* amorphous InGaZnO$_{4}$ generated with a cooling rate of 270 K/ps, O atom (bonded to 1 In, 1 Ga and 1 Zn; 3.40 Å from the defect) at an O vacancy (charge 0; the missing O was bonded to 2 Ga and 1 Zn; nearest metals Zn at 1.6 Å, Ga at 1.8 Å, Ga at 1.8 Å, Zn at 3.2 Å and In at 3.4 Å): LAK on r2SCAN geometries (remark: such values missed their lab check; a learned potential made the glass) C_Q (e²qQ/h) of ¹⁷O -4.90 MHz